{"compound": "hydroxylated MgO(111), with 13.1 bridging OH per nm²", "system": "etch step *Mg + *OH + HCl(g) + H2O(g) → *Mg-Cl + H2O(g) + H2O(g) (HCl turning OH into H2O, with H2O as the proton's relay), 0.91 nm² cell", "method": "r²SCAN+rVV10", "remark": "the saddle covers only a later part of the step; the saddle may be that of another motion", "Mg-Cl distance at the transition state (a bond that the reaction forms) [Å]": 3.93, "O···H distance in the TS, shorter of the two bonds that form [Å]": 0.97, "transition-state O-H distance, longer of the two bonds made [Å]": 0.99, "scissile Cl–H bond length in the transition structure [Å]": 2.08, "scissile O–H bond length in the transition structure [Å]": 2.16, "O-Mg distance at the transition state (a bond that the reaction breaks, shortest of 3) [Å]": 3.54}